compound & symmetry & case & theory & refractive index at 400 nm, if that lies below the direct gap & birefringence at 400 nm, if that lies below the direct gap \\
\hline
Co1 Mg2 O3 & Immm & gap: HSE06, wavelength: 400, thickness: 500 & r2SCAN+U with independent particles and HSE06's gap, at 400 nm & 1.90 & 0.043 \\